Calculations on HfZrCoSi2 [C2/m] with LDA yield a N(E) within ~0.4 eV of EF of 0.624 states/eV per atom.

With r²SCAN, we obtain for a substitutional palladium impurity at the ruthenium site (Pd_Ru) in hexagonal B₃Ru₂ [P6₃/mmc, No. 194] (Pd doping level: 6.25%) a N(E) within ~0.4 eV of EF of 0.215 states/eV per atom.

Calculations on a substitutional bismuth impurity at the tin site (Bi_Sn) (site 2 of 4) in orthorhombic Ge₂Sn [Pmm2, No. 25] (1-in-8 replacement) with HSE06 yield a N(E) within ~0.4 eV of EF of 0.176 states/eV per atom.

Calculations on Ni substituting for Fe in D019 Fe3Ge [P63/mmc] (16.7% Ni) with LDA yield a N(E) within ~0.4 eV of EF of 1.014 states/eV per atom, a DOS spin polarization near EF of -34.35 %, a cell spin magnetic moment of 10.49 μ_B and a highest spin magnetic moment among all atomic sites of 2.128 μ_B.